Calculated properties

According to r²SCAN, the 119Sn Mössbauer spectrum of Ba2Pd4CuSn3 (space group P-4m2) has a ⟨δ⟩ relative to CaSnO$_{3}$ or SnO$_{2}$ of 1.93 mm/s.